{"compound": "CaCuTeF", "space_group": "P4/nmm, tetragonal", "method": "r2SCAN", "remark": "without LO-TO splitting", "ω_max(Γ) [1/cm]": 289}
{"compound": "InGa₃P₂As₂", "space_group": "R3m, rhombohedral", "method": "r2SCAN", "V/N [A^3/atom]": 22.8}
{"compound": "Al₆PAs₃Sb₂", "space_group": "P3m1, trigonal", "system": "lattice fixed to that of Ga₆PAs₃Sb₂", "method": "r2SCAN", "average distance from each atom to its closest neighbor [angstrom]": 2.470, "mean distance d_avg of the 4 nearest atoms from the Al site [angstrom]": 2.512}
{"compound": "Hf₂InB₂", "space_group": "Cmmm, orthorhombic", "method": "r2SCAN+SOC", "V/N [A^3/atom]": 14.8}
{"compound": "BaO", "space_group": "F-43m", "method": "LAK", "remark": "doubtful: it includes the strain energy of another functional's geometry", "relative total energy (P63/mmc phase taken as zero) [meV per atom]": 54.16}
{"compound": "VTi₂W₃", "space_group": "P4/mmm, tetragonal", "method": "PBEsol", "DOS within ~0.2 eV of EF [states/eV per atom]": 1.390, "isotropic shear modulus μ (Hill approximation) [GPa]": 48.93, "isotropic Young's modulus in the Voigt–Reuss–Hill (VRH) scheme [GPa]": 136.6, "elastic modulus C11 [GPa]": 297.8, "elastic modulus C12 [GPa]": 191.2, "elastic modulus C13 [GPa]": 176.9}
{"compound": "Mg2Sn2P3As", "space_group": "C2", "system": "+2.25% biaxial strain in the (001) plane, other dimensions held", "method": "PET-MAD-S 1.6 (machine-learned potential)", "wavenumber of the lowest-lying optical phonon at the Brillouin zone centre (negative if imaginary) [1/cm]": 86.98}
{"compound": "AgGaSe2O8", "space_group": "C2/m", "system": "-1% biaxial strain in the (001) plane", "method": "r2SCAN", "V/N [A^3/atom]": 13.1}
{"compound": "AgCu₃Al₂", "space_group": "Cmmm, orthorhombic", "method": "SevenNet-0 (machine-learned potential)", "wavenumber of the lowest-lying optical phonon at the Brillouin zone centre (negative if imaginary) [1/cm]": 88.77}
{"compound": "Pb₂Zn₂Se₃Te", "space_group": "Cm, monoclinic", "method": "r2SCAN", "wavenumber of the lowest-lying optical phonon at the Brillouin zone centre (negative if imaginary) [1/cm]": 34.00}
{"compound": "Y₂Sc₃In₂N₇", "space_group": "R3m, rhombohedral", "system": "under biaxial strain of -3% in the (0001) plane", "method": "r2SCAN", "wavenumber of the lowest-lying optical phonon at the Brillouin zone centre (negative if imaginary) [1/cm]": 67.09}
{"compound": "Cu3AsSe4", "space_group": "I-42m", "system": "+0.8% uniaxial strain along [001]", "method": "PBEsol", "wavenumber of the lowest-lying optical phonon at the Brillouin zone centre (negative if imaginary) [1/cm]": 62.40}
{"compound": "WRu2Cu", "space_group": "Pmmm", "method": "optB88-vdW", "DOS within ~0.2 eV of EF [states/eV per atom]": 0.563, "⟨vF⟩ [10⁵ m/s]": 3.615}
{"compound": "MgCd₃S₂Se₂", "space_group": "Pm, monoclinic", "method": "PBEsol", "harmonic average of the effective mass of holes over crystal directions [m₀]": 0.309, "isotropic shear modulus μ (Hill approximation) [GPa]": 16.34, "isotropic Young's modulus in the Voigt–Reuss–Hill (VRH) scheme [GPa]": 44.61, "νH": 0.365, "longitudinal sound speed in the polycrystalline material [km s⁻¹]": 4.049, "polycrystalline shear wave velocity [km s⁻¹]": 1.867}
{"compound": "β-cristobalite silica", "space_group": "I4̄2d, tetragonal", "system": "under biaxial strain of +1.5% in the (110) plane", "method": "r2SCAN", "energy relative to the unstrained structure [meV per atom]": 1.872, "mean in-plane stress σ∥ (positive = tensile) [GPa]": 1.321}
{"compound": "ZnHgTi₂O₆", "space_group": "R3, rhombohedral", "system": "uniaxial [0001] strain of +2.4%", "method": "HSE06", "calculated direct band gap [eV]": 3.967}
{"compound": "Sn₂PbSi", "space_group": "C2, monoclinic", "method": "PBEsol", "V/N [A^3/atom]": 31.9}
{"compound": "Ag₂BiGaSe₄", "space_group": "I4̄, tetragonal", "system": "lattice fixed to that of Ag₂InGaSe₄", "method": "PBEsol", "calculated direct band gap [eV]": 1.391}
{"compound": "Nb₂MoZn", "space_group": "P4/mmm, tetragonal", "system": "uniaxial [110] strain of -2.25%", "method": "HSE06", "remark": "without LO-TO splitting", "ω_max(Γ) [1/cm]": 260}
{"compound": "KBC", "space_group": "P6̄m2, hexagonal", "method": "r2SCAN", "calculated band gap [eV]": 0.36}
{"compound": "PtCuAsS₂", "space_group": "Cmc2₁, orthorhombic", "method": "PET-OMat-S (machine-learned potential)", "ΔHf [eV/atom]": -0.38}
{"compound": "CsMgBiBr₆", "space_group": "P312, trigonal", "method": "LDA", "ΔHf [eV/atom]": -1.51}
{"compound": "IrAg₂CuAl₄", "space_group": "P3m1, trigonal", "method": "vdW-DF3-opt2", "V/N [A^3/atom]": 15.8}
{"compound": "ZrGa₂In", "space_group": "P4/mmm, tetragonal", "method": "r2SCAN", "V/N [A^3/atom]": 18.9}